* La2Pd2SiAs in P-6m2, (11-20) surface, 8.6 Å film: r2SCAN meta-GGA surface energy 1.3 J m⁻²
* TaW₂Mo₈ in C2/m, monoclinic, (110) slab, 12.4 Å slab: r2SCAN meta-GGA surface energy 3.4 J m⁻²
* PuOsB4 in Cmmm, (010) surface, 14.1 Å film: DFT-LDA (remark: not the ground state) surface energy 3.1 J m⁻²
* ordered CaCuP₀.₅As₀.₅ in P6̄m2, hexagonal, (112̄0) slab, 4.1 Å slab: N12-SX (remark: doubtful: it includes the strain energy of another functional's geometry) surface energy 1.1 J m⁻²
* AuCuSeS3 in P21/m, (001) surface, 22.9 Å film: HSE06 hybrid DFT surface energy 0.2 J m⁻²
* MgS₂ in Pa3̄, cubic, (001) slab, 12.1 Å slab: LAK (remark: doubtful: it includes the strain energy of another functional's geometry) surface energy 0.5 J m⁻²
* ordered In₀.₄Al₀.₆P₀.₈Sb₀.₂ in R3m, rhombohedral, (112̄0) slab, 8.2 Å slab: PET-MAD-S 1.6 (machine-learned potential) surface energy 0.7 J m⁻²
* Sc5CO5 in C2/m, (100) surface, 9.4 Å film: r2SCAN meta-GGA surface energy 2.6 J m⁻²
* BaCoO₃ in Cmcm, orthorhombic, (010) slab, 9.6 Å slab: CHGNet 0.3.0 (machine-learned potential) surface energy 0.4 J m⁻²
* TiCo in Pnma, orthorhombic, (100) slab, 10.4 Å slab: MACE-MPA-0 (machine-learned potential) surface energy 2.3 J m⁻²
* RbMgAgTe2 in I-4m2, (100) surface, 11.2 Å film: DFT-LDA (remark: doubtful: it includes the strain energy of another functional's geometry) surface energy 0.5 J m⁻²
* Fe₂PtNi₄ in Cm, monoclinic, (010) slab, 3.9 Å slab: PET-OMat-S (machine-learned potential) surface energy 2.2 J m⁻²
* Nb₃AsP₂ in Fdd2, orthorhombic, (010) slab, 10.7 Å slab: r2SCAN meta-GGA surface energy 2.0 J m⁻²
* FeCo₄Al₃ in P4/mmm, tetragonal, (110) slab, 8.0 Å slab: DFT (PBEsol) surface energy 2.5 J m⁻²
* Y₂RhAl₄Ge₂ in I4/mmm, tetragonal, (101) slab, 8.1 Å slab: DFT (PBEsol) surface energy 1.5 J m⁻²
* AlB2-type ScB₂, (101̄1) slab, 4.3 Å slab: DFT-LDA (remark: doubtful: it includes the strain energy of another functional's geometry) surface energy 2.8 J m⁻²
* TiVRhGa in F4̄3m, cubic, (110) slab, 8.6 Å slab: r2SCAN meta-GGA surface energy 2.2 J m⁻²
* ZrRuPdGa in I4̄m2, tetragonal, (100) slab, 4.2 Å slab: r²SCAN+D3(BJ)-ATM surface energy 1.9 J m⁻²
* KAg₂PSe₄ in I4̄2m, tetragonal, (100) slab, 13.7 Å slab: MS0 (remark: doubtful: it includes the strain energy of another functional's geometry) surface energy 0.1 J m⁻²
* ordered In₀.₂Ga₀.₂Al₀.₆As in Cm, monoclinic, (010) slab, 8.1 Å slab: PET-OMAD-S (machine-learned potential) surface energy 0.7 J m⁻²
* CsNaZnS₂ in C2/c, monoclinic, (100) slab, 10.0 Å slab: PET-OMAD-S (machine-learned potential) surface energy 0.5 J m⁻²
* Ni₂Cu₁₃ in P1̄, triclinic, (100) slab, 8.1 Å slab: r2SCAN meta-GGA surface energy 2.0 J m⁻²
* LaYCu2O4 in P-3m1, (11-20) surface, 9.2 Å film: MACE-MPA-0 (machine-learned potential) surface energy 0.8 J m⁻²
* Ca₉In₄ in I4/m, tetragonal, (101) slab, 4.9 Å slab: PET-OMat-S (machine-learned potential) surface energy 0.5 J m⁻²
* Pd₃PtGe₂ in C2/c, monoclinic, (001) slab, 7.6 Å slab: BLYP (remark: doubtful: it includes the strain energy of another functional's geometry) surface energy 0.8 J m⁻²
* Sr2CaO3 in P-3m1, (10-10) surface, 9.2 Å film: optB86b-vdW (remark: doubtful: it includes the strain energy of another functional's geometry) surface energy 1.8 J m⁻²
* BaCu2Sb2 in P4/nmm, (100) surface, 9.3 Å film: DFT (PBEsol) surface energy 0.7 J m⁻²
* PtNiCu2Al6 in Cm, (010) surface, 8.3 Å film: DFT-LDA (remark: doubtful: it includes the strain energy of another functional's geometry) surface energy 1.7 J m⁻²
* RuNi₄Al₅ in P4/mmm, tetragonal, (110) slab, 8.2 Å slab: r2SCAN meta-GGA surface energy 1.9 J m⁻²
* CaCo₂Si₂ in I4/mmm, tetragonal, (100) slab, 9.6 Å slab: HSEsol (remark: doubtful: it includes the strain energy of another functional's geometry) surface energy 2.2 J m⁻²
* SrVCoP₂ in I4̄m2, tetragonal, (100) slab, 7.6 Å slab: vdW-DF-cx (remark: doubtful: it includes the strain energy of another functional's geometry) surface energy 1.6 J m⁻²
* ordered Cs₀.₅K₀.₅C in Pnma, orthorhombic, (010) slab, 14.6 Å slab: PET-MAD-S 1.6+D3(BJ) (machine-learned potential) surface energy 0.4 J m⁻²